Task: estimate the PBEsol result for tetragonal MoWO<sub>6</sub> (space group #99) (biaxially strained by +2% in the (001) plane) (remark: doubtful).
Answer: mean distance to the nearest neighbour 1.825 Å and shortest distance from Mo to its first shell of neighbours 1.708 Å

Task: estimate the PBEsol result for tetragonal InLuLi<sub>2</sub>O<sub>4</sub> (space group #119) (remark: doubtful).
Answer: mean distance to the nearest neighbour 2.182 Å, lattice constant c 9.488 Å and mean distance from the Lu site to its 6 nearest neighbours 2.203 Å

Task: estimate the r2SCAN result for ScCu2InO4 (space group C2/m) (+1.5% uniaxial strain along [001], other dimensions held).
Answer: mean distance to the nearest neighbour 1.916 Å, shortest distance from In to its first shell of neighbours 2.182 Å and longest distance from In to its first shell of neighbours 2.217 Å

Q: What does PBEsol give for LaYCu2Sb4 (space group P4mm) (+2.4% biaxial strain in the (110) plane, other dimensions held)?
A: The mean distance to the nearest neighbour is 2.888 Å, the shortest distance from Cu to its first shell of neighbours is 2.660 Å and the longest distance from Cu to its first shell of neighbours is 2.661 Å.

Q: What does PBEsol give for orthorhombic SnSi<sub>3</sub> (space group #42) (biaxially strained by +1.5% in the (010) plane, cell otherwise fixed)?
A: The mean distance to the nearest neighbour is 2.437 Å, the shortest distance from Sn to its first shell of neighbours is 2.578 Å and the longest distance from Sn to its first shell of neighbours is 2.642 Å.

Q: What does PBEsol give for monoclinic AlGaY<sub>2</sub>N<sub>4</sub> (space group #10) (using the Y<sub>2</sub>ScAlN<sub>4</sub> cell parameters)?
A: The mean distance to the nearest neighbour is 2.245 Å and the mean distance from the Ga site to its 6 nearest neighbours is 2.237 Å.

Task: estimate the PBEsol result for monoclinic GeSi<sub>3</sub>O<sub>8</sub> (space group #5) (+2.4% strain along the [010] axis, no transverse cell relaxation).
Answer: mean distance to the nearest neighbour 1.633 Å, shortest distance from O to its first shell of neighbours 1.619 Å and longest distance from O to its first shell of neighbours 1.744 Å

Task: estimate the PBE result for a 2D sheet of PtTiS<sub>2</sub>Te<sub>2</sub> (using the ZrPtS<sub>2</sub>Te<sub>2</sub> cell parameters).
Answer: mean distance to the nearest neighbour 2.495 Å, height between the outermost atoms 3.057 Å and mean distance from the Ti site to its 6 nearest neighbours 2.628 Å

Q: What does PBEsol give for monoclinic AlGa<sub>2</sub>N<sub>3</sub> (space group #8) (biaxially strained by +1.5% in the (001) plane, cell otherwise fixed)?
A: The mean distance to the nearest neighbour is 1.934 Å, the shortest distance from Ga to its first shell of neighbours is 1.947 Å and the longest distance from Ga to its first shell of neighbours is 1.988 Å.

Task: estimate the PBEsol result for SnGe5N8 (space group Pm) (+3.6% shear strain between [001] and [010]).
Answer: mean distance to the nearest neighbour 1.849 Å, shortest distance from Ge to its first shell of neighbours 1.804 Å and longest distance from Ge to its first shell of neighbours 1.894 Å

Task: estimate the PBEsol result for trigonal Zn<sub>5</sub>Mg<sub>3</sub>O<sub>8</sub> (space group #156) (+1.5% shear deformation between [11-20] and [0001]).
Answer: mean distance to the nearest neighbour 1.970 Å, shortest distance from O to its first shell of neighbours 1.961 Å and longest distance from O to its first shell of neighbours 1.989 Å

Q: What does PBE give for trigonal Sn<sub>4</sub>Cu<sub>2</sub>AuCo (space group #156) (-3% strain along the [11-20] axis, no transverse cell relaxation)?
A: The mean distance to the nearest neighbour is 2.612 Å, the shortest distance from Co to its first shell of neighbours is 2.525 Å and the longest distance from Co to its first shell of neighbours is 2.706 Å.

Task: estimate the r2SCAN result for orthorhombic Pb<sub>3</sub>Ge<sub>5</sub> (space group #25) (using the Sn<sub>3</sub>Ge<sub>5</sub> cell parameters).
Answer: mean distance to the nearest neighbour 2.544 Å and mean distance from the Pb site to its 4 nearest neighbours 2.716 Å

Q: What does PBE give for orthorhombic V<sub>2</sub>NbTaO<sub>10</sub> (space group #38) (biaxially strained by +3% in the (001) plane, cell otherwise fixed)?
A: The mean distance to the nearest neighbour is 1.782 Å, the shortest distance from O to its first shell of neighbours is 1.716 Å and the longest distance from O to its first shell of neighbours is 2.003 Å.

Task: estimate the PBE+D3(BJ) result for trigonal Mo<sub>4</sub>Se<sub>5</sub>Te<sub>3</sub> (space group #156) (biaxially strained by +3.6% in the (0001) plane, cell otherwise fixed).
Answer: mean distance to the nearest neighbour 2.604 Å, shortest distance from Te to its first shell of neighbours 2.722 Å and longest distance from Te to its first shell of neighbours 2.722 Å

Task: estimate the PBE result for MnP-type nickel monogermanide (+4.5% shear deformation between [100] and [010]).
Answer: mean distance to the nearest neighbour 2.354 Å, shortest distance from Ge to its first shell of neighbours 2.354 Å and longest distance from Ge to its first shell of neighbours 2.524 Å